1. MnB2S4O16 (P21/c): r²SCAN+U shifted to the HSE06 gap long-wavelength refractive index 1.59, optical dielectric constant 2.51, index of refraction at 589 nm 1.60, long-wavelength refractive-index anisotropy 0.027, double refraction for 589 nm light 0.028, Abbe coefficient 81